Simulation summary

Formula; Space group; System; Method; Remark; Result
tetragonal Cd1 Mn1 Te2; P4/mmm; -; DFT-PBEsol; not the ground state; "density of states within about 0.2 eV of the Fermi level 0.337 states/eV per atom; mean Fermi velocity 5.801 10⁵ m/s; spin polarisation near the Fermi level 25.71 %; largest spin moment on one atom 4.220 μB; energy relative to the R3m structure 64.07 meV/atom"
monoclinic C2 Hf1 Si1; Cm; sheared by +1.2% between the [001] and [010] axes; DFT-PBE; -; calculated smallest direct gap 0.908 eV